{"compound": "In3Ga3P4Sb2", "space_group": "Cm, no. 8", "method": "MS-PBEl", "remark": "doubtful: it includes the strain energy of another functional's geometry", "mixing enthalpy with respect to Cm Ga3P2Sb and Cm In3P2Sb [meV per atom]": 8.465}